cubic MgTlInZnF6 in #216; MS2; mixing enthalpy with respect to Fm-3m MgTl2ZnF6 and Fm-3m MgIn2ZnF6 -0.126 meV/atom